Simulation summary

With r2SCAN, we obtain for a nearest-neighbor In_Ga–Li_i pair in wurtzite GaN (charge +1, atom: N with 1 Li at 1.89 Å, 3 Ga at 1.97 to 1.99 Å and 1 In at 2.12 Å, 1.9 Å from the defect) a ground-state Bader charge of N of -1.65 e and a N Bader charge variation ΔQ with respect to the perfect lattice of -0.04 e.